formula & symmetry & theory & result \\
\hline
orthorhombic NbSe$_{5}$ & No. 63 & r2SCAN+rVV10 & mean Nb Bader volume 12.9 Å3; mean Se Bader volume 27.0 Å3 \\
orthorhombic MoNiAs & No. 62 & r2SCAN meta-GGA & mean Mo Bader volume 14.4 Å3; mean Ni Bader volume 10.9 Å3; mean As Bader volume 15.1 Å3 \\
monoclinic AgZn$_{2}$In & No. 8 & r2SCAN meta-GGA & mean Ag Bader volume 19.9 Å3; mean Zn Bader volume 15.8 Å3; mean In Bader volume 20.6 Å3 \\
Zr3PTe3 & P21/m & r2SCAN+rVV10 & mean Zr Bader volume 14.9 Å3; mean P Bader volume 24.2 Å3; mean Te Bader volume 35.7 Å3 \\
Ba2SrGa2O6 & I4/mmm & r2SCAN meta-GGA & mean Ba Bader volume 22.5 Å3; mean Sr Bader volume 15.7 Å3; mean Ga Bader volume 8.7 Å3; mean O Bader volume 13.9 Å3 \\
monoclinic LaIn$_{2}$SnTe$_{4}$ & No. 10 & r2SCAN+rVV10 & mean La Bader volume 23.7 Å3; mean In Bader volume 26.0 Å3; mean Sn Bader volume 26.8 Å3; mean Te Bader volume 41.0 Å3 \\
tetragonal ScAgAs$_{2}$ & No. 129 & r2SCAN meta-GGA & mean Sc Bader volume 11.4 Å3; mean Ag Bader volume 17.3 Å3; mean As Bader volume 23.1 Å3 \\
cubic Co$_{2}$TiGa & No. 225 & r2SCAN meta-GGA & mean Co Bader volume 13.5 Å3; mean Ti Bader volume 9.2 Å3; mean Ga Bader volume 13.0 Å3 \\
Rh5PtZn6 & Cmmm & r2SCAN meta-GGA & mean Rh Bader volume 16.1 Å3; mean Pt Bader volume 18.3 Å3; mean Zn Bader volume 10.3 Å3 \\
tetragonal Ti$_{6}$InGa$_{2}$ & No. 136 & r2SCAN meta-GGA & mean Ti Bader volume 14.3 Å3; mean In Bader volume 23.6 Å3; mean Ga Bader volume 22.1 Å3 \\
orthorhombic AgScSnSe$_{3}$ & No. 62 & r2SCAN+rVV10 & mean Ag Bader volume 21.1 Å3; mean Sc Bader volume 11.4 Å3; mean Sn Bader volume 24.6 Å3; mean Se Bader volume 30.1 Å3 \\
monoclinic Ta$_{5}$NbC$_{6}$ & No. 12 & r2SCAN meta-GGA & mean Ta Bader volume 10.7 Å3; mean Nb Bader volume 10.9 Å3; mean C Bader volume 11.6 Å3 \\
orthorhombic BaPd$_{2}$In & No. 59 & r2SCAN meta-GGA & mean Ba Bader volume 29.1 Å3; mean Pd Bader volume 25.0 Å3; mean In Bader volume 24.5 Å3 \\
tetragonal NbPt$_{2}$Cu & No. 123 & r2SCAN meta-GGA & mean Nb Bader volume 12.5 Å3; mean Pt Bader volume 18.1 Å3; mean Cu Bader volume 10.6 Å3 \\
VGa12Al6 & R-3 & r2SCAN meta-GGA & mean V Bader volume 12.7 Å3; mean Ga Bader volume 19.7 Å3; mean Al Bader volume 13.9 Å3 \\
tetragonal Ba$_{2}$CaCu$_{2}$ & No. 127 & r2SCAN meta-GGA & mean Ba Bader volume 33.6 Å3; mean Ca Bader volume 30.3 Å3; mean Cu Bader volume 35.5 Å3 \\